Simulation summary

PET-OMAD-S+D3(BJ) (machine-learned potential) gives half-Heusler IrSbTi (space group F-43m) (+2.4% uniaxial strain along [110], other dimensions held) a strain-induced change in total energy of 6.505 meV atom⁻¹ and a uniaxial stress (tension positive) of 4.945 GPa.
LDA gives trigonal F6LiPtRb (space group P312) (remark: doubtful: it includes the strain energy of another functional's geometry) a formation energy from the elements of -2.34 eV atom⁻¹.
r2SCAN+rVV10 predicts that tetragonal Cu2GeLaSi (space group I4mm) has a formation energy from the elements of -0.63 eV atom⁻¹.
PET-OMat-S (machine-learned potential) predicts that HgZn2Te3 (space group C2) has a bulk modulus of 34 GPa.
r2SCAN gives cubic HgTe (space group F-43m) (-3% biaxial strain in the (001) plane) a crystal density of 7.836 g/cm^3, an average nearest-neighbor distance of 2.830 Å, a shortest Te nearest-neighbour distance of 2.830 Å, a longest Te bond length in the first coordination shell of 2.830 Å and a perpendicular strain ε⊥ along the (001) normal of 4.100 %. As measured, unstrained HgTe (cubic, F-43m) has a density of 8120 kg/m³.
r2SCAN gives orthorhombic As4In5N (space group Imm2) a mean density of states in a window of roughly ±0.4 eV centred on EF of 0.043 states/eV per atom.
G0W0+BSE gives rhombohedral ClCsHRb (space group R3m) an Eb (lowest direct exciton) of 1.243 eV, an energy of the first bright exciton of 4.519 eV and a real part of the complex refractive index at 589 nm with excitonic effects of 1.711.
PBEsol predicts that triclinic Ag2S2SeSiTeZn (space group P1) (remark: doubtful) has a relative permittivity εr (electronic contribution, averaged over directions) of 8.665 and a mean long-wavelength refractive index of 2.944.
Stillinger-Weber (force field) predicts that rhombohedral Cd3HgS3Se (space group R3m) (remark: without LO-TO splitting) has a highest Γ-point phonon frequency of 373 cm⁻¹.
HSE06 gives monoclinic BaN6 (space group P21/m) a calculated Eg of 5.12 eV.
r2SCAN gives tetragonal Hg3La4Zn (space group P4/mmm) (at 8 GPa) a softest optical mode frequency at q = 0 (negative if unstable) of 42.35 cm⁻¹.
PBE0-1/3 predicts that orthorhombic Be4MgS2Se3 (space group Imm2) (on the lattice of CdBe4S2Se3) has a calculated Eg (direct) of 4.848 eV.
r2SCAN-L gives monoclinic AlPd5 (space group C2/m) (on the lattice of Pd5Sn) a mean density of states in a window of roughly ±0.2 eV centred on EF of 0.867 states/eV per atom.
AM05 predicts that tetragonal Pd6YZn (space group P4/mmm) has a formation energy from the elements of -0.56 eV atom⁻¹.
HSE06 predicts that monoclinic AgLa2NaTe4 (space group P2/m) (remark: without LO-TO splitting) has a highest Γ-point phonon frequency of 161 cm⁻¹.
evGW@r2SCAN predicts that MgCdZnS3 (space group P1) has a calculated Eg (direct) of 3.984 eV.
HSE06+D3(BJ) gives trigonal PtS3Se3Sn2 (space group P3m1) (+1.2% uniaxial strain along [0001]) a calculated Eg of 0.82 eV.
optB86b-vdW predicts that rhombohedral AlInSb2 (space group R3m) has a mean atomic volume of 32.6 Å³ per atom.
r2SCAN+rVV10 predicts that HfSnSSe3 (space group Cm) has a hole effective mass mh* harmonically averaged over directions of 0.567 m₀.
LAK predicts that tetragonal Hf4PdPt (space group P4/mmm) has a formation energy from the elements of -0.63 eV atom⁻¹.
r2SCAN+D3(BJ)-ATM predicts that tetragonal HfO6TaY (space group P42nm) has a formation energy from the elements of -3.59 eV atom⁻¹.
LDA gives cubic Be3HgTe4 (space group P-43m) (+1.5% biaxial strain in the (110) plane) a mean atomic volume of 24.7 Å³ per atom.
PBEsol predicts that orthorhombic AsGa5P4 (space group Imm2) has a softest optical mode frequency at q = 0 (negative if unstable) of 72.08 cm⁻¹, a relative permittivity εr (electronic contribution, averaged over directions) of 11.16, a direction-averaged lattice contribution to the thermal conductivity at 300 K of 41.92 W/m·K, an orientation-averaged phonon thermal conductivity at 300 K for isotopically pure material of 43.53 W/m·K and a mean long-wavelength refractive index of 3.340.
PBEsol+DMFT predicts that orthorhombic Si6TiZr2 (space group C222) has a maximum long-time d-shell magnetic moment in the paramagnetic phase of 0.107 μ_B, a largest instantaneous d-shell magnetic moment of 1.621 μ_B and a ratio of the quasiparticle effective mass to the band mass of 1.041.